Calculated properties

compound, case, method, remark, result
organosilicate glass (SiCOH) with one methyl group to three Si (modelled as Si30C10O55H30), "reaction Si-O + CH3OH → Si-OCH3 + H-O of one molecule with one Si-O bond, at one 1.63 Å bond picked for a low product, with the attacked Si bonded to 3 O and 1 C, and the leaving O to 2 Si at an angle of 151° to the bond", transition-state theory on r2SCAN+rVV10, not checked against measurements; the glass is a bond-switching model; no tunnelling or back reaction, "log10 of the prefactor in s⁻¹ (including the zero-point term, 25 °C) 14.5; log10 of the rate constant in s⁻¹ (once the molecule is beside the bond, 400 °C) 4.8; log10 of the rate per bond in s⁻¹ (in equilibrium with the gas at 1 bar, 400 °C) -3.1; log10 of the prefactor in s⁻¹ (including the zero-point term, 400 °C) 13.7; log10 of the rate constant in s⁻¹ (once the molecule is beside the bond, 900 °C) 8.3; log10 of the rate per bond in s⁻¹ (in equilibrium with the gas at 1 bar, 900 °C) 0.2"
amorphous Nb2O5, "reaction Nb-O + CH3OH → Nb-OCH3 + H-O of one molecule with one Nb-O bond, at one 2.05 Å bond picked as typical, with the attacked Nb bonded to 7 O, and the leaving O to 2 Nb at an angle of 110° to the bond", transition-state theory on r2SCAN+rVV10, "not checked against measurements; a learned potential made the glass; other bonds change too; includes the molecule's move from another atom, where it may react more easily; the attacked bond doesn't fully break; no tunnelling or back reaction", "log10 of the prefactor in s⁻¹ (including the zero-point term, 25 °C) 14.0; log10 of the prefactor in s⁻¹ (including the zero-point term, 400 °C) 13.0; log10 of the prefactor in s⁻¹ (including the zero-point term, 900 °C) 12.7"